Simulation summary

DFT (PBEsol) predicts that ordered Hf0.25Zr0.75O2 (space group Amm2) (biaxial ε_∥ = -3%, (001) plane) has an energy relative to the unstrained structure of 38.74 meV atom⁻¹ and an average in-plane stress (tensile positive) of -19.10 GPa.

PET-MAD-S 1.6 (machine-learned potential) predicts that PtTiSi (space group Pnma) (biaxial ε_∥ = -3%, (001) plane) has an energy relative to the unstrained structure of 25.52 meV atom⁻¹ and an average in-plane stress (tensile positive) of -9.486 GPa.

DFT (PBEsol) predicts that ordered Zr0.5Ti0.5O2 (space group Cmmm) (biaxial ε_∥ = +0.8%, (100) plane) has an energy relative to the unstrained structure of 2.128 meV atom⁻¹ and an average in-plane stress (tensile positive) of 4.023 GPa.

SevenNet-l3i5 (machine-learned potential) gives AlInMgO4 (space group R3m) (uniaxially strained by +2.4% along [0001], zero transverse strain) an energy relative to the unstrained structure of 4.957 meV atom⁻¹ and a uniaxial stress σ (positive in tension) of 5.661 GPa.

PET-OMat-S (machine-learned potential) predicts that Ti5CN4 (space group C2/m) (+1.5% shear strain between [001] and [010]) has an energy relative to the unstrained structure of 1.236 meV atom⁻¹ and a shearing stress of 2.694 GPa.

PET-OMat-S (machine-learned potential) predicts that CuRh2O4 (space group Fd-3m) (+1.5% uniaxial strain along [110]) has an energy relative to the unstrained structure of 1.004 meV atom⁻¹ and a uniaxial stress σ (positive in tension) of 1.989 GPa.

DFT (PBE) gives MgGaScO4 (space group R3m) (biaxial ε_∥ = +1.5%, (10-10) plane) an energy relative to the unstrained structure of 3.512 meV atom⁻¹ and an average in-plane stress (tensile positive) of 3.433 GPa.

MACE-MPA-0 (machine-learned potential) predicts that EuGe2-type CaSi2 (space group P-3m1) (-0.75% biaxial strain in the (11-20) plane) has an energy relative to the unstrained structure of 0.873 meV atom⁻¹ and an average in-plane stress (tensile positive) of -0.890 GPa.

MACE-MPA-0 (machine-learned potential) predicts that CoFeK2Se4 (space group C2) (biaxial ε_∥ = -2.4%, (001) plane) has an energy relative to the unstrained structure of 2.991 meV atom⁻¹ and an average in-plane stress (tensile positive) of -0.740 GPa.

rev-vdW-DF2 gives Hg2SSe (space group P3m1) (+1.5% uniaxial strain along [0001]) an energy relative to the unstrained structure of 1.050 meV atom⁻¹ and a uniaxial stress σ (positive in tension) of 0.803 GPa.

DFT-LDA predicts that ordered Si0.125Ge0.875 (space group P3m1) (-4.5% [0001] uniaxial strain) (remark: doubtful) has an energy relative to the unstrained structure of 21.99 meV atom⁻¹.

DFT (PBEsol) predicts that ordered Sc0.5In0.5N (space group P4/mmm) (uniaxially strained by +3.6% along [110], zero transverse strain) has an energy relative to the unstrained structure of 14.17 meV atom⁻¹ and a uniaxial stress σ (positive in tension) of 9.833 GPa.

PET-OMAD-S (machine-learned potential) predicts that tantala (space group Pmmn) (+0.75% [010] uniaxial strain) (remark: doubtful) has an energy relative to the unstrained structure of 0.577 meV atom⁻¹ and a uniaxial stress σ (positive in tension) of 1.825 GPa.

DFT (PBE) gives TlPt2S3 (space group P-3m1) (biaxial ε_∥ = +0.75%, (0001) plane) an energy relative to the unstrained structure of 0.874 meV atom⁻¹ and an average in-plane stress (tensile positive) of 0.815 GPa.

DFT (PBEsol) gives ordered Cs0.5K0.5HF2 (space group I422) ((001)-plane biaxial strain: +2.4%, cell clamped out of plane) an energy relative to the unstrained structure of 1.954 meV atom⁻¹ and an average in-plane stress (tensile positive) of 1.280 GPa.

MACE-MPA-0 (machine-learned potential) predicts that ScGa2AlO6 (space group R3) (+3.6% shear strain between [11-20] and [1-100]) has an energy relative to the unstrained structure of 3.847 meV atom⁻¹ and a shearing stress of 3.388 GPa.

MACE-MPA-0 (machine-learned potential) gives Al4Cu2NiPt (space group Pmmm) (biaxial ε_∥ = -1%, (001) plane) (remark: doubtful: it relaxed to a cell whose proportions differ from the given one's by over 8%) an energy relative to the unstrained structure of 0.982 meV atom⁻¹ and an average in-plane stress (tensile positive) of -1.137 GPa.

PET-OMat-S (machine-learned potential) gives an isolated sheet of Sb2SeTe2 (in-plane strain: -1.5%, biaxial) an energy relative to the unstrained structure of 3.057 meV atom⁻¹ and a mean normal membrane stress (tension positive) of -1.038 N/m.

PET-OMAD-S (machine-learned potential) gives an isolated sheet of MoTaS4 (in-plane strain: +0.8%, biaxial) an energy relative to the unstrained structure of 1.686 meV atom⁻¹ and a mean normal membrane stress (tension positive) of 1.108 N/m.

r2SCAN+D3(BJ) gives ordered Ga0.5Al0.5Se0.5S0.5 (space group P3m1) (biaxial ε_∥ = -1.2%, (0001) plane) an energy relative to the unstrained structure of 2.962 meV atom⁻¹ and an average in-plane stress (tensile positive) of -1.677 GPa.

PET-OMAD-S (machine-learned potential) predicts that SnSi4Ge5 (space group I-4m2) (+1.5% biaxial strain in the (001) plane) has an energy relative to the unstrained structure of 3.316 meV atom⁻¹ and an average in-plane stress (tensile positive) of 1.537 GPa.

PET-OMat-S (machine-learned potential) gives W2VTiN2 (space group C222_1) ((001)-plane biaxial strain: -3%, cell clamped out of plane) an energy relative to the unstrained structure of 36.27 meV atom⁻¹ and an average in-plane stress (tensile positive) of -18.16 GPa.

DFT-LDA predicts that AuLiS (space group Fddd) (biaxial ε_∥ = +1%, (100) plane) has an energy relative to the unstrained structure of 0.651 meV atom⁻¹ and an average in-plane stress (tensile positive) of 0.598 GPa.

PET-MAD-S 1.6 (machine-learned potential) gives cubic CsO4Cl (space group F-43m) (biaxial ε_∥ = +2.4%, (001) plane) an energy relative to the unstrained structure of 2.514 meV atom⁻¹ and an average in-plane stress (tensile positive) of 0.755 GPa.

DFT (PBEsol) gives Cu6InAuS4 (space group R-3) (-0.5% biaxial strain in the (10-10) plane) (remark: doubtful: the cells may differ in a second way, such as a distortion that only some of them made, so their differences needn't come from the stated change) an energy relative to the unstrained structure of -0.091 meV atom⁻¹ and an average in-plane stress (tensile positive) of -0.095 GPa.

MACE-MPA-0 (machine-learned potential) gives Ti4WC5 (space group R-3m) (+1.6% biaxial strain in the (0001) plane, other dimensions held) an energy relative to the unstrained structure of 11.06 meV atom⁻¹ and an average in-plane stress (tensile positive) of 10.39 GPa.

DFT (PBE) gives ordered CdSe0.5Te0.5 (space group R3m) (biaxial ε_∥ = +2%, (0001) plane) an energy relative to the unstrained structure of 5.600 meV atom⁻¹ and an average in-plane stress (tensile positive) of 1.333 GPa.

PET-OMat-S (machine-learned potential) predicts that monoclinic nickel(II) tungstate (biaxial ε_∥ = -0.75%, (001) plane) has an energy relative to the unstrained structure of 1.054 meV atom⁻¹ and an average in-plane stress (tensile positive) of -2.047 GPa.

SevenNet-l3i5 (machine-learned potential) gives ZrHfAl4C5 (space group R3m) (biaxial ε_∥ = -3%, (0001) plane) an energy relative to the unstrained structure of 30.14 meV atom⁻¹ and an average in-plane stress (tensile positive) of -13.94 GPa.

PET-OMat-S (machine-learned potential) predicts that a sheet of HfS2 (+1% uniaxial strain along a shortest lattice vector) has an energy relative to the unstrained structure of 0.849 meV atom⁻¹ and a uniaxial stress as force per unit width (positive for tension) of 0.706 N/m.

MEAM (force field) predicts that Cu3Ni (space group I4/mmm) (+2% uniaxial strain along [100], other dimensions held) has an energy relative to the unstrained structure of 2.744 meV atom⁻¹ and a uniaxial stress σ (positive in tension) of 3.735 GPa.

PBE+U gives strontium cerate (space group P3m1) ((0001)-plane biaxial strain: -4.5%, cell clamped out of plane) an energy relative to the unstrained structure of 67.25 meV atom⁻¹ and an average in-plane stress (tensile positive) of -16.96 GPa.